First-principles data

compound & space group & theory & computed bandgap [eV] \\
\hline
SrAc$_{2}$HfO$_{6}$ & R3 & hybrid DFT (HSE06) & 5.25 \\